First-principles data

HSE06 on r2SCAN geometries gives a Zn atom (bonded to 5 O; to 4 O without the defect; 3.52 Å from the defect) at an O vacancy (charge +2; the missing O was bonded to 1 Ga and 3 Zn; nearest metals Zn at 2.1 Å, Zn at 2.1 Å, Ga at 2.1 Å, Zn at 2.3 Å and Ga at 3.1 Å) in InGaZnO₄ (amorphous) (remark: such values missed their lab check; a learned potential made the glass) a ⁶⁷Zn quadrupole coupling C_Q (eQV_zz/h) of 16.2 MHz.

HSE06 on r2SCAN geometries predicts that a Zn atom (bonded to 4 O; 2.93 Å from the defect) at interstitial H (charge -1; as H on metal; nearest metals Ga at 1.6 Å, Ga at 2.4 Å, Zn at 2.4 Å, Zn at 2.9 Å and In at 3.2 Å) in amorphous oxide with a metal composition of In:Ga:Zn = 5:1:6 (remark: such values missed their lab check; a learned potential made the glass; usually not the lowest form at this charge) has a ⁶⁷Zn quadrupole coupling C_Q (eQV_zz/h) of 29.9 MHz.

r2SCAN meta-GGA predicts that a Zn atom (bonded to 5 O; 3.67 Å from the defect) at interstitial H (charge -1; as H on metal; nearest metals In at 1.8 Å, In at 1.9 Å, Ga at 2.8 Å, In at 3.4 Å and Ga at 3.5 Å) in amorphous oxide with a metal composition of In:Ga:Zn = 2:1:1 (remark: such values missed their lab check; a learned potential made the glass; usually not the lowest form at this charge) has a ⁶⁷Zn quadrupole coupling C_Q (eQV_zz/h) of -38.4 MHz and an EFG asymmetry parameter η of 0.60.

HSE06 on r2SCAN geometries predicts that a Zn atom (bonded to 5 O at 2.01 to 2.16 Å) (the higher in coupling of 2 such) in amorphous oxide with a metal composition of In:Ga:Zn = 1:3:6 (pristine, quenched model 4) (remark: such values missed their lab check; a learned potential made the glass) has a ⁶⁷Zn quadrupole coupling C_Q (eQV_zz/h) of 16.7 MHz.

r2SCAN meta-GGA gives a Zn atom (bonded to 4 O; 2.60 Å from the defect) at interstitial H (charge -1; as a hydroxyl; nearest metals Zn at 2.6 Å, In at 2.8 Å, In at 2.9 Å, In at 3.1 Å and In at 3.1 Å) in amorphous In-Ga-Zn oxide (In:Ga:Zn = 5:1:3) (remark: such values missed their lab check; a learned potential made the glass; metals trap two of the electrons, and in HSE06 such forms are almost never as stable as charge +1; includes a lasting rearrangement of the glass) a ⁶⁷Zn quadrupole coupling C_Q (eQV_zz/h) of 26.0 MHz and an EFG asymmetry parameter η of 0.85.

r2SCAN with semicore states gives a Zn atom (bonded to 4 O at 1.93 to 2.07 Å) in amorphous In-Zn mixed oxide with a molar In-to-Zn ratio of 1:1 (pristine, quenched model 1) (remark: such values missed their lab check; a learned potential made the glass) a ⁶⁷Zn quadrupole coupling C_Q (eQV_zz/h) of 39.9 MHz.

LAK on r2SCAN geometries gives a Zn atom (bonded to 4 O at 1.90 to 2.12 Å) in amorphous In-Ga-Zn oxide (In:Ga:Zn = 2:1:2) (defect-free, quenched sample 4) (remark: such values missed their lab check; a learned potential made the glass) a ⁶⁷Zn quadrupole coupling C_Q (eQV_zz/h) of 22.4 MHz.

r2SCAN with semicore states gives a Zn atom (bonded to 4 O at 1.91 to 2.31 Å) in amorphous oxide with a metal composition of In:Ga:Zn = 1:1:2 (pristine, quenched model 5) (remark: such values missed their lab check; a learned potential made the glass) a ⁶⁷Zn quadrupole coupling C_Q (eQV_zz/h) of 37.3 MHz.

r2SCAN meta-GGA predicts that a Zn atom (bonded to 4 O; 2.62 Å from the defect) at an O vacancy holding one H (charge -1; as H on metal; the missing O was bonded to 1 In, 1 Ga and 2 Zn; nearest metals Ga at 1.5 Å, Zn at 1.9 Å, Zn at 2.6 Å, In at 2.7 Å and Ga at 3.6 Å) in amorphous oxide with a metal composition of In:Ga:Zn = 1:3:2 (remark: such values missed their lab check; a learned potential made the glass; it may ionize in a larger cell; metals trap two of the electrons, and in HSE06 such forms are almost never as stable as charge +1) has a ⁶⁷Zn quadrupole coupling C_Q (eQV_zz/h) of -32.7 MHz and an EFG asymmetry parameter η of 0.85.

r2SCAN with semicore states predicts that a Zn atom (bonded to 4 O at 1.95 to 2.00 Å) in amorphous In-Zn oxide (In:Zn = 1:3) (defect-free, quenched sample 2) (remark: such values missed their lab check; a learned potential made the glass) has a ⁶⁷Zn quadrupole coupling C_Q (eQV_zz/h) of -13.3 MHz.

LAK on r2SCAN geometries predicts that a Zn atom (bonded to 4 O; 3.85 Å from the defect) at an O vacancy holding one H (charge -1; as H on metal; the missing O was bonded to 4 Zn; nearest metals Zn at 1.6 Å, Zn at 1.8 Å, Zn at 1.9 Å, Zn at 2.1 Å and Zn at 2.9 Å) in amorphous Ga-Zn mixed oxide with a molar Ga-to-Zn ratio of 1:2 (remark: such values missed their lab check; a learned potential made the glass; it may ionize in a larger cell; metals trap two of the electrons, and in HSE06 such forms are almost never as stable as charge +1) has a ⁶⁷Zn quadrupole coupling C_Q (eQV_zz/h) of 31.4 MHz.

r2SCAN meta-GGA gives a Zn atom (bonded to 5 O; 3.28 Å from the defect) at an O vacancy holding one H (charge +1; as H on metal; the missing O was bonded to 1 In, 1 Ga and 2 Zn; nearest metals Ga at 1.8 Å, Zn at 2.0 Å, Zn at 2.4 Å, In at 2.6 Å and Zn at 3.5 Å) in amorphous oxide with a metal composition of In:Ga:Zn = 2:1:3 (remark: such values missed their lab check; a learned potential made the glass) a ⁶⁷Zn quadrupole coupling C_Q (eQV_zz/h) of 30.0 MHz and an EFG asymmetry parameter η of 0.72.